Calculated properties

| compound | system | theory | remark | energy of reaction for the conversion [eV] |
|---|---|---|---|---|
| bare MgO(100) surface | reaction Mg* + TaF5(g) → [1 Ta in Mg's place, with 3 F adsorbed]* + MgF2(g) at a top Mg atom (originally bonded to 5 O), 1.41 nm² supercell | RPBE//r2SCAN+rVV10 | not checked against measurements | 0.79 |